DFT results

[r²SCAN] TiLaSbO6 [P-31c, #163], (10-12) face, top layer 2 O, then 2 O and TiSb: specific surface energy = 0.95 J m-2